crystal & space group & system & method & remark & mass density [g/cm^3] & relative volume difference from the pristine crystal with the same number of sites (uncertain by 0.5 percentage points or more) [%] \\
\hline
Ir & Fm-3m & random distribution of S on the Ir sublattice, N_defects/N_sites = 5.8/100 & GGA-PBEsol & not fully relaxed & 21.4 & 0.8 \\